{"compound": "initially bare Cu(111), after adsorbing 6.1 Cl per nm²", "system": "reaction 1/2 Cl2(g) → Cl(surface), 0.66 nm² cell", "method": "rev-vdW-DF2//r²SCAN+rVV10", "remark": "r2SCAN+rVV10 missed its lab check", "mean energy of reaction for building up this coverage from zero [eV]": -1.96, "mean reaction energy between 4.6 nm⁻² and this coverage [eV]": -2.00}
{"compound": "reorganized form of the bare monoclinic HfO2 (001) facet after removal of 0.9 O/nm² and addition of 2 Br in place of each", "system": "reaction O(surface) + 2 HBr(g) → 2 Br(surface) + H2O(g), simulation cell with a 1.05 nm² cross-section parallel to the surface", "method": "rev-vdW-DF2//r²SCAN+rVV10", "remark": "not checked against measurements", "mean energy of reaction for building up this coverage from zero [eV]": -2.74}